First-principles data

When tetragonal BiPtBr (P4/nmm) is calculated with anisotropic Eliashberg theory in PBEsol, the anisotropic Eliashberg T$_c$ is 1.6 K.